Formula; Symmetry; Case; Method; Work function φ [eV]
Au5Pd4; I4/mmm; (1 0 0) face, 8.5 Å thick; HSE; 5.0
TiZrSe2Te2; -; neutral Te_Se defect in a sheet, 36 atoms per supercell; HSE; 5.0